Simulation summary

Formula & Symmetry & System & Method & DOS within ~0.2 eV of E$_F$ [states/eV per atom] & Strain energy per atom [meV atom⁻¹] & Longitudinal stress in uniaxial tension (+) or compression (−) [GPa] \\
\hline
Co1 Nb6 & I4/mmm, No. 139 & uniaxial strain ∥ [001]: +1.5%, transverse dimensions constant & DFT-r2SCAN & 1.071 & 2.740 & 3.877 \\